B5PAs2Sb2 (Imm2) by PET-OMat-S (machine-learned potential) → formation enthalpy 0.2 eV per atom
SnMo3S5Te3 (P3m1) by r2SCAN (remark: doubtful) → density of electronic states g(E) within roughly 0.4 eV on either side of the Fermi level 0.188 states/eV per atom
Ti2ZrMo2 (R-3m) by PBEsol → bulk modulus B 153 GPa
Mg3BeH4F4 (C2) by PBEsol (remark: doubtful) → directional harmonic mean hole mass ⟨1/mh*⟩⁻¹ 2.679 m₀